{"formula": "initially bare bixbyite In2O3(111), after adsorbing 6.8 HCl per nm²", "case": "removal of one surface atom as InCl3(g), 1.78 nm² cell", "xc": "HSE06//r²SCAN+rVV10", "remark": "not checked against measurements; a rebuilt layer, which a real surface needn't reach; an upper bound", "lowest-energy removal cost among the sites examined, any ligands taken off the surface [eV]": 1.30}